Task: estimate the RPBE//rev-vdW-DF2 result for N2H4* → NH2NH* + H* on Ru(0001) already carrying 2.0 × 10¹⁴ CH2CHCHCH2/cm² (1.02 nm² surface supercell) (remark: any barrier to entering the layer is left out).
Answer: E_TS − E(gas-phase reactant) 0.63 eV

Q: What does optB88-vdW//rev-vdW-DF2 give for the reaction HCOOH* → HCOO* + H* on Ir(211) precovered with 1.6 acac per nm² (1.82 nm² cell, acac: acetylacetonate) (remark: the same calculation in rev-vdW-DF2 missed its lab check on clean surfaces' barriers; the layer has a lower arrangement that the search missed; counts from the reactant's rearranged layer; the top may be too high, as its layer is in a higher form than the reactant's; the search may have missed a lower arrangement of the layer; any barrier to entering the layer is left out)?
A: The E_TS − E(gas-phase reactant) is -0.74 eV.

Q: What does r2SCAN+rVV10//rev-vdW-DF2 give for the reaction chd* → cyclo[CH2CHCHCHCHCH]* + H* on Rh(111) precovered with 11.9 H per nm² (1.01 nm² cell, chd: 1,3-cyclohexadiene) (remark: the same calculation in rev-vdW-DF2 missed its lab check on clean surfaces' barriers; any barrier to entering the layer is left out; the slab's lower magnetic state isn't used)?
A: The E_TS − E(gas-phase reactant) is -1.88 eV.

Task: estimate the rev-vdW-DF2 result for the reaction HCOOH* → CHOH* + O* on Mo(110) precovered with 2.3 acac per nm² (1.75 nm² cell, acac: acetylacetonate) (remark: this method missed its lab check on clean surfaces' barriers; the layer has a lower arrangement that the search missed; any barrier to entering the layer is left out).
Answer: E_TS − E(gas-phase reactant) -1.07 eV

Task: estimate the optB88-vdW//rev-vdW-DF2 result for NH3* → NH2* + H* on Ru/Si-terminated CsCl-type RuSi(110) with 6.2 N/nm² preadsorbed (0.97 nm² surface supercell) (remark: the same calculation in rev-vdW-DF2 missed its lab check on clean surfaces' barriers; the surface itself rearranges; any barrier to entering the layer is left out).
Answer: E_TS − E(gas-phase reactant) -0.05 eV

Q: What does rev-vdW-DF2 give for the reaction Co(EtCp)2* → Co(cyclo[C(CHCH3)CHCHCHCH])(EtCp)* + H* on Si-terminated CoSi2(111) precovered with 5.4 Cl per nm² (1.49 nm² surface supercell) (remark: this method missed its lab check on clean surfaces' barriers)?
A: The E_TS − E(gas-phase reactant) is -1.38 eV and the change in transition-state energy from the clean surface, with both energies relative to the gas is -0.83 eV.

Task: estimate the rev-vdW-DF2 result for the reaction SiH3N(CH3)2* → N(CH3)2* + SiH3* on Ni/Si-terminated NiSi(111) precovered with 1.3 iPr-amd per nm² (1.54 nm² cell, iPr-amd: N,N'-diisopropylacetamidinate) (remark: this method missed its lab check on clean surfaces' barriers; only an estimate, as no saddle converged).
Answer: E_TS − E(gas-phase reactant) -0.43 eV

Task: estimate the r2SCAN+rVV10//rev-vdW-DF2 result for AlI3* dissociating to AlI2* + I* on Al/Ni-terminated NiAl(110) at 1.2 iPr-dad/nm² (1.64 nm² cell, iPr-dad: 1,4-diisopropyl-1,4-diazabutadiene) (remark: the same calculation in rev-vdW-DF2 missed its lab check on clean surfaces' barriers; an earlier saddle may be higher).
Answer: E_TS − E(gas-phase reactant) -2.48 eV

Task: estimate the optB88-vdW//rev-vdW-DF2 result for the reaction Al(CH3)2Cl* → Al(CH3)2* + Cl* on Al-terminated γ-TiAl(110) precovered with 17.5 Al per nm² (1.37 nm² surface supercell) (remark: the same calculation in rev-vdW-DF2 missed its lab check on clean surfaces' barriers).
Answer: E_TS − E(gas-phase reactant) -0.88 eV and change in transition-state energy from the clean surface, with both energies relative to the gas 0.20 eV